First-principles data

We ran transition-state theory on r2SCAN+rVV10 (no better than guessing on published processes) on the initial uptake of bis(acetylacetonato)dicarbonylruthenium with no inhibitor on pristine TiN(100) compared to amorphous Si$_3$N$_4$ bearing NH$_2$ (4.3 nm⁻²) and NH (4.3 nm⁻²) (p$_{precursor}$ = 10 Pa) (remark: this method missed its lab check on sticking probabilities; first steps on ideal surfaces, not a film's selectivity; one patch of a glass that a learned potential made; the slab has a lower form; this approach missed its lab check on selectivity; uptake on Si3N4 may be too low; uptake on TiN(100) may be too high) and found that its base-10 logarithm of the TiN(100)-to-Si$_3$N$_4$ uptake rate ratio at 150 °C is 14.4, its base-10 logarithm of the TiN(100)-to-Si$_3$N$_4$ uptake rate ratio at 250 °C is 12.2 and its base-10 logarithm of the TiN(100)-to-Si$_3$N$_4$ uptake rate ratio at 350 °C is 10.9.